Calculated properties

Compound & Space group & Functional & Result \\
\hline
NiPd6Pt2 & C2/m & r²SCAN & avg. Bader vol. (Ni) 11.2 Å^3; avg. Bader vol. (Pd) 14.7 Å^3; avg. Bader vol. (Pt) 16.3 Å^3 \\
MoEu2KO6 & C2/m, #12 & r²SCAN & avg. Bader vol. (K) 17.9 Å^3; avg. Bader vol. (Eu) 16.5 Å^3; avg. Bader vol. (Mo) 10.0 Å^3; avg. Bader vol. (O) 14.8 Å^3 \\
U2AgBa3S9 & P3m1, #156 & r2SCAN+rVV10 & avg. Bader vol. (Ag) 16.0 Å^3; avg. Bader vol. (Ba) 29.1 Å^3; avg. Bader vol. (U) 17.2 Å^3; avg. Bader vol. (S) 29.2 Å^3 \\
K4Ce3HfS8 & R-3m & r2SCAN+rVV10 & avg. Bader vol. (K) 20.9 Å^3; avg. Bader vol. (Ce) 20.8 Å^3; avg. Bader vol. (Hf) 13.4 Å^3; avg. Bader vol. (S) 32.7 Å^3 \\
NiHg2Tl2Cl8 & C2/m, #12 & r2SCAN+U+rVV10 & avg. Bader vol. (Tl) 28.4 Å^3; avg. Bader vol. (Hg) 22.8 Å^3; avg. Bader vol. (Ni) 10.9 Å^3; avg. Bader vol. (Cl) 27.7 Å^3 \\
La2N & R-3m & r2SCAN+rVV10 & avg. Bader vol. (La) 31.4 Å^3; avg. Bader vol. (N) 15.4 Å^3 \\
YbNi3 & R-3m & r²SCAN & avg. Bader vol. (Yb) 14.4 Å^3; avg. Bader vol. (Ni) 13.7 Å^3 \\
YMn3Ni2 & Amm2 & r²SCAN & avg. Bader vol. (Y) 15.5 Å^3; avg. Bader vol. (Mn) 15.3 Å^3; avg. Bader vol. (Ni) 16.3 Å^3 \\
Cu2CeLaO2S2 & P4mm, #99 & r²SCAN & avg. Bader vol. (La) 18.9 Å^3; avg. Bader vol. (Ce) 18.4 Å^3; avg. Bader vol. (Cu) 12.7 Å^3; avg. Bader vol. (O) 12.6 Å^3; avg. Bader vol. (S) 22.8 Å^3 \\
Pd9FeNb2 & P4/mmm, #123 & r²SCAN & avg. Bader vol. (Nb) 12.7 Å^3; avg. Bader vol. (Fe) 11.5 Å^3; avg. Bader vol. (Pd) 16.0 Å^3 \\
RuMnCrSi & I-4m2, #119 & r²SCAN & avg. Bader vol. (Cr) 10.3 Å^3; avg. Bader vol. (Mn) 10.7 Å^3; avg. Bader vol. (Ru) 16.7 Å^3; avg. Bader vol. (Si) 14.2 Å^3 \\
MnAg3Br2Cl6 & P-1, #2 & r2SCAN+U+rVV10 & avg. Bader vol. (Ag) 17.8 Å^3; avg. Bader vol. (Mn) 9.8 Å^3; avg. Bader vol. (Br) 31.1 Å^3; avg. Bader vol. (Cl) 26.4 Å^3 \\